Calculated properties

| formula | symmetry | case | method | remark | result |
|---|---|---|---|---|---|
| MoSi2 | I4/mmm | cleavage on the (100) plane, C11b structure, cut between atomic planes 1.60 Å apart, with Mo and Si outermost on both sides | RPBE on rescaled r²SCAN geometries | not checked against measurements | relaxed work of separation W_sep in the 1×1 surface cell (both surfaces combined) 4.94 J/m^2; unrelaxed work of separation (both surfaces combined) 5.19 J/m^2; σ_max of the rigid traction–separation curve (estimated at the r²SCAN peak position) 38.6 GPa |
| gas-phase reaction SiH3(NEtMe) → SiH3 + NEtMe | - | - | ωB97M-V//PBE0-D3(BJ) | not checked against measurements | bond strength as the dissociation enthalpy at T = 298 K 374.5 kJ mol⁻¹; Gibbs free energy of reaction at 298 K and 1 bar 324 kJ mol⁻¹; Gibbs free energy of reaction at 500 K and 1 bar 289 kJ mol⁻¹; Gibbs free energy of reaction at 700 K and 1 bar 255 kJ mol⁻¹ |
| reaction FeI3(g) → FeI2(g) + I(g) | - | - | PBE0-D3(BJ)//ωB97X-D3(BJ) | not checked against measurements | BDE at 0 K 1.36 eV |
| Hf(CH3O)(MeCp)2(CH2) adsorbed on Si-terminated HfSi(210) (axes b < c < a) | - | - | rev-vdW-DF2 | this method missed its lab check | formation energy ΔEf with respect to solid hafnium and gaseous CH4, H2O and H2 9.26 eV |
| amorphous HfO2 with 6.7 OH/nm² | - | reaction [C4H10O3Si]H* + HfCp(NMe2)3 → [C4H10O3Si]Hf(C5H5)(NMe2)2* + HNMe2 (HfCp(NMe2)3 = (cyclopentadienyl)tris(dimethylamido)hafnium) at a full inhibitor layer of butyltrihydroxysilane (bound by Si(nBu)(OH)3 + OH* → SiC4H11O3* + H2O; 4.2 per nm²), less one molecule per cell,, cell footprint 1.19 nm², gas pressure set to 10 Pa | transition-state theory on HSE06-D3(BJ)//r²SCAN+rVV10 | not checked against measurements; an unconfirmed saddle; one patch of a glass that a learned potential made; the reference layer relaxed to a lower form; with estimated vibrations | activation energy of the reaction from the adsorbed state, from the local Arrhenius slope at 250 °C 0.15 eV; log10 of the first-order rate constant for reaction of the adsorbed species, in s⁻¹, at 250 °C 9.5; common logarithm of the rate coefficient for the reverse process (per second) at 250 °C 8.7; log10 of the reactive sticking coefficient at 250 °C -1.9 |
| a-InGaZnO4 (cooling rate 270 K/ps) | - | O atom (neighbours Ga at 1.86 Å (which has 5 O), Ga at 1.87 Å (3 O), Zn at 1.95 Å (5 O); 3.23 Å from the defect) at an O vacancy (charge 0; the missing O was bonded to 1 In, 2 Ga and 1 Zn; nearest metals Ga at 1.5 Å, Zn at 1.7 Å, Ga at 2.4 Å, In at 2.5 Å and In at 3.5 Å), broadening of 1 eV, energy axis shifted so the ZnO peak matches experiment | r²SCAN with half a core hole | not checked against measurements; a learned potential made the glass | peak absorption cross section at the oxygen K edge (1st peak out of 2) 1.31 Mb; X-ray absorption cross-section σ at the 2nd of 2 O K-edge peaks 0.71 Mb |
| alpha-GaN | - | F interstitial defect, charge +1, C1 symmetry, local vibrational mode: the 2nd highest of 2, in a phonon gap | r2SCAN meta-GGA | - | fraction of the mode's kinetic energy on one N atom 1.52 Å from the defect F atom 0.39; KE(defect F)/KE(mode) 0.38; mode KE fraction on one Ga (1.92 Å from defect F) 0.13; angle between the c axis and the displacement of the defect F atom 25 deg |
| the product complex of the gas-phase protolysis MoCp(CO)2(NO) + CH3OH → Mo(CH3O)(CO)2(NO) + CpH | - | singlet | PW6B95-D3(BJ)//ωB97X-D3(BJ) | not checked against measurements | enthalpy at 298 K with respect to the infinitely separated reactants 80.6 kJ mol⁻¹ |
| amorphous SiO2 with 4.1 OH/nm² | - | reaction O-H* + SiMe3(OEt) → O-SiMe2(OEt)* + CH4 (first ligand exchange), lateral cell area of 1.45 nm² | RPBE//r²SCAN+rVV10 | not checked against measurements; one patch of a glass that a learned potential made | reactant adsorption energy (negative if bound) 0.10 eV; energy of the separated products relative to the separated reactants -1.07 eV; E(separated products, best site found) − E(separated reactants) -1.33 eV; energy change from separated reactants to products still adsorbed on the surface -0.99 eV; energy cost of desorbing the gaseous product from the surface -0.07 eV |
| loss of one Cl atom from adsorbed SiHCl to the surface, forming SiH* and Cl*, on Si-terminated TiSi2 (C54) (111) | - | - | rev-vdW-DF2 | not checked against measurements | ΔE_rxn (species adsorbed separately) 0.14 eV |
| gas-phase reaction SnMe4 + HF → SnMe3F + CH4 | - | - | CCSD(T)//PBE0-D3(BJ) | not checked against measurements | heat of reaction at 298 K (ΔH, negative if exothermic) -93.6 kJ mol⁻¹ |
| Si(100)-(2×1), with one OH and one H on each dimer, and every OH on the same side of the row | - | surface O atom (bonded to H, and to B of the adsorbate; donating an H bond to O; 0.7 Å above the adsorbate-free surface's top heavy atom) beside reacted BCl3 (split into BCl2HO (with OH from the slab, with no bond to the surface) and Cl (on Si)), coverage 0.85 per nm² | r²SCAN on r²SCAN+rVV10 geometries | other products may be lower | atoms-in-molecules (AIM) charge on O in the ground state -1.48 e; QTAIM charge of O in the presence of the core hole, including the hole's charge -0.89 e |